DFT-HSE06 run on ZrO2 (P4_2/nmc), Mn at the Zr position (MnZr) (remark: this method missed its lab check on levels) finished: spectral width of the emission at room temperature (e⁻ capture, initial q = -1) = 0.88 eV